Calculated properties

HSE06 gives a N–C defect pair (N(O)–C(O)) in baddeleyite-type HfO₂ (charge 0, spin 1/2, on the O site with 4 Hf at a mean 2.20 Å and the O site with 3 Hf at a mean 2.08 Å, about C1 symmetry, nucleus: Hf with 5 O at 2.02 to 2.40 Å, 1 N at 2.09 Å and 1 C at 2.17 Å, 2.17 Å from the atom with the most spin) (remark: this charge is never the stable one; the isotropic part lacks core polarization) a smallest-magnitude principal value of the ¹⁷⁷Hf hyperfine tensor of -10.6 MHz, a principal component of A(¹⁷⁷Hf) with the second-largest magnitude of -11.5 MHz and a largest-magnitude principal value of the ¹⁷⁷Hf hyperfine tensor of -11.9 MHz.